Simulation summary

formula	space group	system	theory	remark	result
•C≡Si3 center with S added close to the SiO2/4H-SiC{0001} interface	-	0.9 Å into the 4H-SiC from interface 2, the C face, (000-1), of 4H-SiC against SiO2	r²SCAN	one site in one model; the site was built around H, so may be tight; a lower structure may be missing; its depth differs with its charge; not checked against measurements	passivation reaction energy (negative if exothermic) exchanging atoms with orthorhombic S8 (Fermi level at mid-gap of 4H-SiC) 0.41 eV; passivation reaction energy (negative if exothermic) from H2S, releasing H2 (Fermi level at mid-gap of 4H-SiC) 0.69 eV
monoclinic HfO2	P21/c	Nb on Hf's site next to a vacancy of O, charge -2, spin 1/2, on the O site with 4 Hf at a mean 2.20 Å, about C1 symmetry, nucleus: Hf with 6 O at 2.07 to 2.26 Å, 3.14 Å from the atom with the most spin	DD-PBE0 on HSE06 geometries	hardly checked against measurements for such a metal; the isotropic part lacks core polarization	isotropic ¹⁷⁷Hf hyperfine coupling a -29.7 MHz; axial ¹⁷⁷Hf hyperfine coupling b (A∥ = a + 2b) -1.25 MHz